Calculated properties

O migrating along the Si⁰–Si³⁺–O path at the Si(110)/SiO$_2$ interface under +1.0% strain (model H, entry 52: Si–Si = 2.31 Å, Si–O–Si = 146°) by hybrid DFT (HSE06) -> ΔE$_f$ referenced to the same atom in the Si crystal -1.25 eV, net energy change on hopping 5.19 eV
Si/amorphous Ti$_{0.50}$Si$_{0.50}$ interface (sample 16) with B in place of Si at site 2 of layer 2 (neighboring atoms: 1 Ti and 3 Si) by r²SCAN (our DFT code, on VASP's structure) -> E$_{seg}$ relative to the bulk -0.407 eV, ΔΦ$_{Bn}$ 0.0953 eV
Ru (10$\bar{1}$2) GB with a vacancy at the compressed site (3× supercell) by DFT (r2SCAN) -> segregation energy normalised per defect -1.38 eV, interfacial energy of the grain boundary 1.45 J/m², excess volume per unit area 0.200 Å, grain boundary specific resistivity 0.5572 fΩ m²
oxygen on a monolayer of Mg on Cd on Mg(0001) at -4.5% strain by PET-MAD (a learned potential) -> energy of adsorption of oxygen at 1/4 ML surface coverage -5.22 eV, incremental adsorption energy of O from 1/4 to 1/2 ML coverage -5.42 eV, differential E$_{ad}$ of O (θ from 1/2 to 1 ML) -5.28 eV, perpendicular O vibrational frequency at 1/4 ML 226 cm^-1
O$_{ads}$ on Pt(111) covered with one monolayer of Zn (strain = -4.5%) by r²SCAN (our DFT code, four layers) -> energy of adsorption of oxygen at 1/4 ML surface coverage -2.20 eV, incremental adsorption energy of O from 1/4 to 1/2 ML coverage -1.53 eV, differential E$_{ad}$ of O (θ from 1/2 to 1 ML) 0.559 eV, work-function change Δφ at 1/4 monolayer 0.77 eV, perpendicular O vibrational frequency at 1/4 ML 420 cm^-1
sample 7 of Si$_{0.5}$Ge$_{0.5}$ contacted by amorphous Ti$_{0.50}$(Si,Ge)0.50 with the Si atom at site 1 of plane 3 (adjacent to 3 Ge and 1 Si) replaced by Sb by HSE06 + spin-orbit coupling -> E$_{seg}$ relative to the bulk -0.577 eV, ΔΦ$_{Bn}$ -0.973 eV
second variant of the Σ17(410) grain boundary in molybdenum with carbon replacing the host atom at the crowded site by LDA (Quantum ESPRESSO, on a learned potential's structure) -> segregation energy normalised per defect -2.73 eV, interfacial energy of the grain boundary 1.16 J/m²
(11$\bar{2}$2) grain boundary in Ru with S at interstitial site 2 and a vacancy at the expanded site by DFT (r2SCAN) -> segregation energy normalised per defect -1.90 eV, interfacial energy of the grain boundary 0.12 J/m², excess volume per unit area 0.677 Å